Ba₂Pd₆GeSb [C2/m, monoclinic] was studied in r²SCAN, where its ω_p equals 2.76 eV, its Fermi velocity v_F (rms) equals 4.05 ×10⁵ m/s, its ρ_0 × λ equals 28.4 ×10⁻¹⁶ Ω m², its minimum plasma frequency equals 2.18 eV, its ω_p,max equals 3.06 eV and its product of resistivity and electron mean free path along the most favourable axis equals 24.4 ×10⁻¹⁶ Ω m². Ba₈Au₂In₃ [Cmmm, orthorhombic] was studied in r²SCAN, where its ω_p equals 2.06 eV, its Fermi velocity v_F (rms) equals 2.65 ×10⁵ m/s, its ρ_0 × λ equals 33.8 ×10⁻¹⁶ Ω m², its minimum plasma frequency equals 1.85 eV, its ω_p,max equals 2.30 eV and its product of resistivity and electron mean free path along the most favourable axis equals 28.3 ×10⁻¹⁶ Ω m². Within r²SCAN, BaMg₉Au₂ [I4₁/amd, tetragonal] is found to have an ω_p of 3.03 eV, a Fermi velocity v_F (rms) of 4.17 ×10⁵ m/s, a ρ_0 × λ of 25.1 ×10⁻¹⁶ Ω m², a minimum plasma frequency of 2.06 eV, an ω_p,max of 3.41 eV and a product of resistivity and electron mean free path along the most favourable axis of 20.3 ×10⁻¹⁶ Ω m². LaYPd2As2 [P-3m1] was studied in r²SCAN, where its ω_p equals 1.58 eV, its Fermi velocity v_F (rms) equals 3.27 ×10⁵ m/s, its ρ_0 × λ equals 76.6 ×10⁻¹⁶ Ω m², its minimum plasma frequency equals 1.33 eV, its ω_p,max equals 1.69 eV and its product of resistivity and electron mean free path along the most favourable axis equals 72.1 ×10⁻¹⁶ Ω m².